When a (112̄0)-oriented surface of trigonal MgZn₂Te₃ (P3m1) (thickness t = 8.9 Å) is calculated with r2SCAN+rVV10, the surface energy per unit area is 0.42 J/m2. When a (010)-oriented surface of orthorhombic Ta₂VC₃ (Immm) (thickness t = 10.9 Å) is calculated with DFT (r2SCAN), the surface energy per unit area is 1.57 J/m2. When the (100) surface of ZrTiO4 (I-4m2) (9.7 Å film) is calculated with PW91 (remark: doubtful: it includes the strain energy of another functional's geometry), the surface energy per unit area is 0.69 J/m2. When the (010) surface of MgCdZn4O6 (Cm) (15.1 Å film) is calculated with vdW-DF-cx (remark: doubtful: it includes the strain energy of another functional's geometry), the surface energy per unit area is 1.27 J/m2. When a (001)-oriented surface of rock-salt NiO (thickness t = 10.2 Å) is calculated with PET-OMat-S (machine-learned potential) (remark: not the ground state), the surface energy per unit area is 0.92 J/m2. When a (001)-oriented surface of MgO (thickness t = 8.3 Å) is calculated with rigid-ion Morse (force field), the surface energy per unit area is 1.11 J/m2. Measurements on it find a surface energy of 1.2 J/m² ((001) face, extrapolated to 0 K). When a (010)-oriented surface of orthorhombic LaPt₂GeSi (Pmm2) (thickness t = 15.1 Å) is calculated with PET-OMat-S (machine-learned potential), the surface energy per unit area is 0.90 J/m2. We ran DFT-PBE on a (100)-oriented surface of tetragonal TiCuAl₄ (P4/nmm) (thickness t = 6.0 Å) and found that its surface energy per unit area is 1.09 J/m2. We ran DFT-PBEsol on the (001) surface of EuO (Fm-3m) (5.1 Å film) (remark: doubtful: it includes the strain energy of another functional's geometry) and found that its surface energy per unit area is 0.66 J/m2. When a (101̄0)-oriented surface of C14 TaCo₂ (thickness t = 12.4 Å) is calculated with DFT-PBE, the surface energy per unit area is 2.77 J/m2. We ran DFT (r2SCAN) on a (111)-oriented surface of cubic Ru (Fm3̄m) (thickness t = 8.8 Å) (remark: doubtful: it includes the strain energy of another functional's geometry) and found that its surface energy per unit area is 2.59 J/m2. When a (110)-oriented surface of orthorhombic Fe₂PtNi (Pmmm) (thickness t = 6.3 Å) is calculated with DFT-PBEsol, the surface energy per unit area is 2.22 J/m2. When the (110) surface of fergusonite YNbO4 (C2/c) (9.5 Å film) is calculated with DFT-PBE (remark: doubtful: it includes the strain energy of another functional's geometry), the surface energy per unit area is 1.00 J/m2. We ran MACE-MPA-0 (machine-learned potential) on a (010)-oriented surface of monoclinic YTaO₄ (P2₁/c) (thickness t = 9.9 Å) and found that its surface energy per unit area is 0.94 J/m2. We ran DFT-PBE on a (100)-oriented surface of tetragonal Y₃Ag₂ (P4/mbm) (thickness t = 12.5 Å) and found that its surface energy per unit area is 0.96 J/m2. When a (112̄0)-oriented surface of WC-type NbN (P6̄m2) (thickness t = 10.3 Å) is calculated with optB88-vdW (remark: doubtful: it includes the strain energy of another functional's geometry), the surface energy per unit area is 3.25 J/m2. When a (010)-oriented surface of monoclinic Ti₃CrN₄ (C2/m) (thickness t = 5.9 Å) is calculated with SevenNet-0 (machine-learned potential), the surface energy per unit area is 2.11 J/m2. When a (110)-oriented surface of CsCl-type MgLa (thickness t = 8.4 Å) is calculated with DFT-PBE, the surface energy per unit area is 0.78 J/m2. When a (112̄0)-oriented surface of rhombohedral PtCuAl₄ (R3̄m) (thickness t = 8.2 Å) is calculated with r2SCAN+SOC (remark: doubtful: it includes the strain energy of another functional's geometry), the surface energy per unit area is 1.49 J/m2. We ran DFT (r2SCAN) on the (11-20) surface of Ag (R-3m) (5.7 Å film) and found that its surface energy per unit area is 1.08 J/m2. Measurements on Ag (Fm-3m) find a mean surface energy of 1.14 J/m². When the (0001) surface of Re (P63/mmc) (11.2 Å film) is calculated with MACE-MPA-0 (machine-learned potential), the surface energy per unit area is 2.79 J/m2. When a (101̄0)-oriented surface of trigonal Sc₂AlN₃ (P3̄m1) (thickness t = 13.4 Å) is calculated with MS2 (remark: doubtful: it includes the strain energy of another functional's geometry), the surface energy per unit area is 3.33 J/m2. We ran DFT-PBEsol on the (010) surface of SnGeN2 (Ima2) (7.7 Å film) and found that its surface energy per unit area is 1.17 J/m2. We ran optB88-vdW on a (010)-oriented surface of monoclinic NiAl₂ (P2₁/m) (thickness t = 4.2 Å) (remark: doubtful: it includes the strain energy of another functional's geometry) and found that its surface energy per unit area is 1.50 J/m2. When the (10-10) surface of ZrN (P63/mmc) (5.5 Å film) is calculated with DFT-PBEsol (remark: doubtful: it includes the strain energy of another functional's geometry), the surface energy per unit area is 2.30 J/m2. We ran DFT-PBE on a (101̄0)-oriented surface of AlN (thickness t = 8.1 Å) (remark: doubtful: it includes the strain energy of another functional's geometry) and found that its surface energy per unit area is 2.18 J/m2. When a (001)-oriented surface of orthorhombic AuCuSn₂ (Pnnm) (thickness t = 6.4 Å) is calculated with SevenNet-l3i5 (machine-learned potential), the surface energy per unit area is 0.56 J/m2. We ran PBE+D3(BJ) on the (10-10) surface of wurtzite AlAs (P63mc) (14.0 Å film) (remark: doubtful: it includes the strain energy of another functional's geometry) and found that its surface energy per unit area is 0.85 J/m2. We ran MACE-MPA-0 (machine-learned potential) on a (001)-oriented surface of anhydrite-type NaO₄Cl (thickness t = 14.2 Å) and found that its surface energy per unit area is 0.15 J/m2. When a (112̄0)-oriented surface of rhombohedral BeZnSTe (R3m) (thickness t = 7.8 Å) is calculated with DFT (LDA) (remark: doubtful: it includes the strain energy of another functional's geometry), the surface energy per unit area is 0.18 J/m2. We ran PBE+D3(BJ) on a (112̄0)-oriented surface of rhombohedral InAlPSb (R3m) (thickness t = 6.5 Å) (remark: doubtful: it includes the strain energy of another functional's geometry) and found that its surface energy per unit area is 0.78 J/m2. When a (101̄0)-oriented surface of wurtzite MgTe (P6₃mc) (thickness t = 16.0 Å) is calculated with PW91 (remark: doubtful: it includes the strain energy of another functional's geometry), the surface energy per unit area is 0.29 J/m2.